Ba₂MgScSe₅ [Cmc2₁]
functional: r2SCAN+rVV10
nearest-neighbour Mg–Se distance: 2.50 angstrom
nearest-neighbour Sc–Se distance: 2.63 angstrom
nearest-neighbour Ba–Se distance: 3.19 angstrom

RhPtZnIn [Pmmm]
functional: r²SCAN
nearest-neighbour Pt–Zn distance: 2.72 angstrom
nearest-neighbour Rh–In distance: 2.72 angstrom

Cs3Ge2Cl9 [P3m1]
functional: r2SCAN+rVV10
nearest-neighbour Ge–Cl distance: 2.30 angstrom
nearest-neighbour Cs–Cl distance: 3.59 angstrom

Zn₂VO₄ [Imma]
functional: r2SCAN+U
nearest-neighbour V–O distance: 1.87 angstrom
nearest-neighbour Zn–O distance: 1.96 angstrom

Cs₂In₂Cl₅ [Imma]
functional: r2SCAN+rVV10
nearest-neighbour In–Cl distance: 2.62 angstrom
nearest-neighbour Cs–Cl distance: 3.58 angstrom

TlNb3VCl11 [Pnma]
functional: r2SCAN+U
nearest-neighbour Nb–Cl distance: 2.44 angstrom
nearest-neighbour V–Cl distance: 2.46 angstrom
nearest-neighbour Tl–Cl distance: 3.24 angstrom

C₁₂H₁₀Cl₂N₂O₂ [P1̄]
functional: r2SCAN+rVV10
nearest-neighbour C–H distance: 1.08 angstrom
nearest-neighbour C–O distance: 1.23 angstrom
nearest-neighbour C–N distance: 1.33 angstrom
shortest C–C distance: 1.39 angstrom
nearest-neighbour C–Cl distance: 1.73 angstrom

Cs₅AuI₄ [I4/m]
functional: r2SCAN+rVV10
nearest-neighbour Cs–Au distance: 3.64 angstrom
nearest-neighbour Cs–I distance: 3.78 angstrom

Au₃ZnAl [Cmcm]
functional: r²SCAN
nearest-neighbour Au–Al distance: 2.67 angstrom
nearest-neighbour Au–Zn distance: 2.67 angstrom

C₁₅H₁₁FO [P1̄]
functional: r2SCAN+rVV10
nearest-neighbour C–H distance: 1.08 angstrom
nearest-neighbour C–O distance: 1.23 angstrom
shortest C–C distance: 1.35 angstrom
nearest-neighbour C–F distance: 1.35 angstrom

MgZr₅In₆ [C2/m]
functional: r²SCAN
nearest-neighbour Mg–Zr distance: 3.06 angstrom
nearest-neighbour Zr–In distance: 3.08 angstrom
shortest In–In distance: 3.11 angstrom

Ni₄Pt₄Cu [I4/mmm]
functional: r²SCAN
shortest Ni–Ni distance: 2.50 angstrom
shortest Pt–Pt distance: 2.62 angstrom
nearest-neighbour Pt–Cu distance: 2.65 angstrom